Computed values

MgZnBr4 in P21/c, (010) surface by r2SCAN → surface energy 0.1 J/m2
Pb3Ti5(011) slab in Cmcm by r2SCAN → surface energy 1.1 J/m2
LiS4Y3(310) slab in Pm-3m by r2SCAN → surface energy 0.9 J/m2
cubic zirconium dihydride(331) slab by r2SCAN → surface energy 1.5 J/m2
CuIn3Se5 in P1, (01-1) surface by r2SCAN+rVV10 → surface energy 0.6 J/m2
FeLiO6Pr2(011) slab in P2_1/c by r2SCAN → surface energy 1.1 J/m2
nitrogen trifluoride(11-20) slab in R3c by r2SCAN+rVV10 → surface energy 0.1 J/m2
C2LiN4Na3(02-21) slab in R-3 by r2SCAN → surface energy 0.3 J/m2
S6ScTa2(001) slab in C2/m by r2SCAN+rVV10 → surface energy 0.2 J/m2
Na4Ag2O in P4/nmm, (101) surface by r2SCAN → surface energy 0.3 J/m2
I3NbTe(101) slab in P2/c by r2SCAN+rVV10 → surface energy 0.2 J/m2
Ga4GeAs3 in P-43m, (110) surface by r2SCAN → surface energy 0.7 J/m2
ordered Mg0.25Zn0.75O(21-30) slab in P6_3mc by r2SCAN → surface energy 1.2 J/m2
HfPt4Ta(001) slab in Amm2 by r2SCAN → surface energy 1.8 J/m2
AlGaS3(010) slab in Cc by r2SCAN → surface energy 0.5 J/m2
AlSb in Pm-3n, (221) surface by r2SCAN → surface energy 0.4 J/m2